DFT results

copper cadmium gallium telluride (CuCd$_2$GaTe$_4$) (I$\bar{4}$2m) by r²SCAN → E$_{form}$ -0.43 eV/atom
InLiO2 (P63/mmc) by HSE06 → E$_{form}$ -1.71 eV/atom
bismuth antimonate (Cmmm) by r²SCAN → E$_{form}$ -1.41 eV/atom
lanthanum nickel ruthenium germanide (LaNiRuGe$_2$) (I$\bar{4}$m2) by r²SCAN → E$_{form}$ -0.68 eV/atom
intermetallic MnAu$_5$ (C2/m) by PET-OMat-S (machine-learned potential) → E$_{form}$ -0.07 eV/atom
beryllium zinc oxide (BeZnO$_2$) (I$\bar{4}$2d) by BEEF-vdW → E$_{form}$ -2.09 eV/atom
calcium gold mercury antimonide (Ca$_3$Au$_2$Hg$_2$Sb$_4$) (P$\bar{3}$m1) by TPSS (remark: doubtful: it includes the strain energy of another functional's geometry) → E$_{form}$ -0.57 eV/atom
intermetallic TiPtRu$_2$ (P2$_1$/m) by r2SCAN+rVV10 → E$_{form}$ -0.48 eV/atom